{"compound": "gas-phase dissociative ionization e⁻ + SiMe2(NHSiMe3) → SiMe2⁺ + NHSiMe3 + 2 e⁻", "method": "ωB97M-V//ωB97X-D3(BJ)", "remark": "not checked against measurements", "0 K thermochemical threshold energy [eV]": 11.34}
{"compound": "gas-phase dissociative electron attachment e⁻ + Mo(tBu)Cl5 → Mo(tBu)Cl4⁻ + Cl", "method": "ωB97M-V//ωB97X-D3(BJ)", "remark": "not checked against measurements; far from the other functionals; the neutral has a lower form", "0 K thermochemical threshold energy [eV]": -2.61}
{"compound": "the gas-phase dissociative ionization e⁻ + IrH(PF3)4 → IrH(PF3)3⁺ + PF3 + 2 e⁻", "method": "ωB97M-V//ωB97X-D3(BJ)", "remark": "not checked against measurements", "0 K thermochemical threshold energy [eV]": 10.11}
{"compound": "gas-phase reaction e + RuClBr3 → RuBr3 + Cl⁺ + 2e", "method": "r2SCAN-D4//ωB97X-D3(BJ)", "remark": "not checked against measurements", "0 K thermochemical threshold energy [eV]": 15.73}
{"compound": "gas-phase ion-pair formation e⁻ + 2-C5F8 → CF3CCCF2CF2⁺ + F⁻ + e⁻", "system": "parent molecule: octafluoro-2-pentyne", "method": "ωB97M-V//ωB97X-D3(BJ)", "remark": "not checked against measurements", "0 K thermochemical threshold energy [eV]": 10.86}
{"compound": "gas-phase dissociative electron attachment e⁻ + Y(vinyl)Cl2 → YCl2⁻ + C2H3", "method": "r2SCAN-D4//ωB97X-D3(BJ)", "remark": "not checked against measurements", "0 K thermochemical threshold energy [eV]": 2.15}
{"compound": "WH⁺ formation from gas-phase W(O)H (e⁻ + W(O)H → WH⁺ + O + 2e⁻)", "method": "PBE0-D3(BJ)//ωB97X-D3(BJ)", "remark": "not checked against measurements", "0 K thermochemical threshold energy [eV]": 15.03}
{"compound": "gas-phase ion-pair formation e⁻ + TiCl2(OtBu) → TiCl(OtBu)⁺ + Cl⁻ + e⁻", "method": "B2GP-PLYP-D3(BJ)//ωB97X-D3(BJ)", "remark": "not checked against measurements", "0 K thermochemical threshold energy [eV]": 8.13}
{"compound": "gas-phase dissociative electron attachment e⁻ + Ni(CO)3(NMe3) → Ni(CO)3⁻ + NMe3", "method": "r2SCAN-D4//ωB97X-D3(BJ)", "remark": "not checked against measurements", "0 K thermochemical threshold energy [eV]": -0.53}
{"compound": "gas-phase dissociative electron attachment e⁻ + GaCl2(dmae) → GaCl2 + dmae⁻", "system": "dmae: 2-dimethylaminoethoxo", "method": "ωB97M-V//ωB97X-D3(BJ)", "remark": "not checked against measurements", "0 K thermochemical threshold energy [eV]": 3.03}
{"compound": "gas-phase dissociative ionization e⁻ + SiH2(NHtBu)2 → SiH2(NHtBu)⁺ + NHtBu + 2 e⁻", "method": "r2SCAN-D4//ωB97X-D3(BJ)", "remark": "not checked against measurements", "0 K thermochemical threshold energy [eV]": 10.27}
{"compound": "ionizing electron–Rh(CO)2(NO) collision producing Rh(CO)2 + NO⁺ + 2e in the gas phase", "method": "CCSD(T)//ωB97X-D3(BJ)", "remark": "not checked against measurements; some of this molecule's thresholds have a large triples correction", "0 K thermochemical threshold energy [eV]": 11.30}